Computed values

ThCo2Ni3 [Cmmm], (010)-oriented surface; the study of adsorption in BEEF-vdW (on RPBE's structures); BEEF-vdW ensemble spread in ΔE_ads(OH) 0.31 eV; σ_BEEF-vdW(ΔE_ads(Cl)) 0.19 eV; BEEF-vdW ensemble uncertainty in the adsorption energy difference between Cl and OH 0.16 eV
Tb2Au2Zn15 [R-3m], (0001)-oriented surface; the study of adsorption in BEEF-vdW (on RPBE's structures); BEEF-vdW ensemble spread in ΔE_ads(OH) 0.30 eV; σ_BEEF-vdW(ΔE_ads(Cl)) 0.23 eV; BEEF-vdW ensemble uncertainty in the adsorption energy difference between Cl and OH 0.12 eV
Na3PdAs3 [Pnma], (010)-oriented surface, slab: large; the study of adsorption in BEEF-vdW (on RPBE's structures); BEEF-vdW ensemble spread in ΔE_ads(OH) 0.24 eV; BEEF-vdW ensemble spread in ΔE_ads(OOH) 0.34 eV; σ_BEEF-vdW(ΔE_ads(OH) − ΔE_ads(OOH)) 0.18 eV
Nd2Au2Zn15 [R-3m], (0001)-oriented surface; the study of adsorption in BEEF-vdW (on RPBE's structures); BEEF-vdW ensemble spread in ΔE_ads(OH) 0.27 eV; σ_BEEF-vdW(ΔE_ads(Cl)) 0.19 eV; BEEF-vdW ensemble uncertainty in the adsorption energy difference between Cl and OH 0.13 eV
Mg4Rh3Zn [I4/mmm], (112)-oriented surface; the study of adsorption in BEEF-vdW (on RPBE's structures); BEEF-vdW ensemble spread in ΔE_ads(OH) 0.27 eV; σ_BEEF-vdW(ΔE_ads(Cl)) 0.16 eV; BEEF-vdW ensemble uncertainty in the adsorption energy difference between Cl and OH 0.20 eV
Cu2IrGa [P4/mmm], (111)-oriented surface; the study of adsorption in BEEF-vdW (on RPBE's structures); BEEF-vdW ensemble spread in ΔE_ads(OH) 0.20 eV; σ_BEEF-vdW(ΔE_ads(Cl)) 0.12 eV; BEEF-vdW ensemble uncertainty in the adsorption energy difference between Cl and OH 0.19 eV
Hf3CSb [Cmcm], (100)-oriented surface; the study of adsorption in BEEF-vdW (on RPBE's structures); BEEF-vdW ensemble spread in ΔE_ads(OH) 0.20 eV
Cu13Ga2 [P-1], (03-1)-oriented surface; the study of adsorption in BEEF-vdW (on RPBE's structures); BEEF-vdW ensemble spread in ΔE_ads(OH) 0.22 eV; σ_BEEF-vdW(ΔE_ads(Cl)) 0.13 eV; BEEF-vdW ensemble uncertainty in the adsorption energy difference between Cl and OH 0.17 eV
TiNi2Cu [Pmmn], (001)-oriented surface; the study of adsorption in BEEF-vdW (on RPBE's structures); BEEF-vdW ensemble spread in ΔE_ads(OH) 0.20 eV; σ_BEEF-vdW(ΔE_ads(Cl)) 0.12 eV; BEEF-vdW ensemble uncertainty in the adsorption energy difference between Cl and OH 0.15 eV
NiCu3 [Pm-3m], (111)-oriented surface; the study of adsorption in BEEF-vdW (on RPBE's structures); BEEF-vdW ensemble spread in ΔE_ads(OH) 0.20 eV; σ_BEEF-vdW(ΔE_ads(Cl)) 0.12 eV; BEEF-vdW ensemble uncertainty in the adsorption energy difference between Cl and OH 0.16 eV
Cu2HfGa [P63/mmc], (11-20)-oriented surface; the study of adsorption in BEEF-vdW (on RPBE's structures); BEEF-vdW ensemble spread in ΔE_ads(OH) 0.20 eV; σ_BEEF-vdW(ΔE_ads(Cl)) 0.17 eV; BEEF-vdW ensemble uncertainty in the adsorption energy difference between Cl and OH 0.06 eV
Nd2Au5Zn5 [Pmmm], (013)-oriented surface; the study of adsorption in BEEF-vdW (on RPBE's structures); BEEF-vdW ensemble spread in ΔE_ads(OH) 0.45 eV; σ_BEEF-vdW(ΔE_ads(Cl)) 0.28 eV; BEEF-vdW ensemble uncertainty in the adsorption energy difference between Cl and OH 0.19 eV